Simulation summary

Compound, Symmetry, System, Method, Remark, Result
monoclinic NaSbP2Se6, P21, -, r2SCAN+rVV10, -, formation enthalpy -0.39 eV per atom
BaMnS2, Pnma, (130) surface, r2SCAN+rVV10, -, ionization potential 3.98 eV
orthorhombic Pr3Ni4Ge4, Immm, -, r2SCAN, -, minimum Grüneisen parameter of zone-center modes above 50 cm⁻¹ 1.38; Grüneisen constant of the highest-wavenumber vibration at the Brillouin zone centre 1.75; slope of wavenumber versus pressure for the highest mode at the Brillouin zone centre 4.38 cm⁻¹ per GPa; highest Γ-point phonon frequency without LO–TO splitting 269 cm-1; dω/dP of the highest Raman-active mode 4.20 cm⁻¹ per GPa; bulk modulus under hydrostatic pressure 108 GPa
tetragonal Hg2GeSiP4, I-4, -, "AMSET without the carriers' screening of phonons (r2SCAN's bands fitted to HSE06's, with spin-orbit coupling)", -, "p-type carrier mobility at room temperature computed with AMSET 194 cm²/Vs; maximum p-type power factor at room temperature from AMSET 15.5 μW/(cm K²); S (AMSET, p = 10¹⁹ cm⁻³, T = 300 K) 214 μV/K; figure of merit zT at room temperature and optimal hole doping, using an assumed value of κl 0.25; μh (AMSET, 300 K, second-best axis) 132 cm²/Vs; inverse hole lifetime due to polar phonons in the impurity-free crystal at room temperature 23.7 per ps"
Ba3Zr2O7, I4/mmm, -, r2SCAN+rVV10, -, mean atomic volume 15.9 A^3/atom
orthorhombic ScAsO3, Pnma, -, r2SCAN, -, calculated VBM–CBM gap 2.30 eV
monoclinic Tl3CuBr6, P21/c, -, r2SCAN+rVV10, -, magnetic moment 0.00 μB per atom
C15 HfFe2, -, -, r2SCAN, -, formation enthalpy -0.26 eV per atom
cubic Mg3NiO4, Pm-3m, -, "r2SCAN+U with the gap of HSE06, with independent particles", -, film extinction coefficient at 193 nm 0.47; n_film(193 nm) 1.70
monoclinic ordered Ga0.25Al0.75N, Pm, -, r2SCAN, -, highest directional κL at room temperature (r2SCAN) 174.80 W m-1 K-1
rhombohedral Dy4SnTe3, R-3m, -, r2SCAN+rVV10, -, "principal plasma energy ratio ħω_p,mid/ħω_p,max 1; flat-surface solar absorptance 56 %; visible light transmittance of a film 10 nm thick 45 %; LSPR quality factor −ε′/ε″ (λ = 1064 nm) 0.66; reflectivity at 1064 nm 60 %; variation of reflectance R with polarisation at 1064 nm 8 points"
orthorhombic K2TiO3, Cmcm, -, HSE06, without LO-TO splitting, highest optical phonon frequency at Γ 836 cm-1
tetragonal TbMn4Si2, P42/mnm, "double counting: fixed, bands: r2scan, kelvin: 600, wavelength: 730", "r2SCAN+DMFT at 600 K with a fixed double counting, paramagnetic, from the conductivity under 0.5 eV", -, DMFT plasma frequency from the optical conductivity below 0.5 eV 3.42 eV
tetragonal zircon BiVO4, -, -, r2SCAN+rVV10, -, formation enthalpy -2.15 eV per atom
rhombohedral Sn4SbTe3, R-3m, -, optB86b-vdW, -, formation enthalpy -0.21 eV per atom
tetragonal RbInTe2, I4/mcm, -, r2SCAN, -, crystallographic density Dx 5.06 g cm⁻³; energy relative to competing phases -65 meV per atom; E_coh 2.83 eV per atom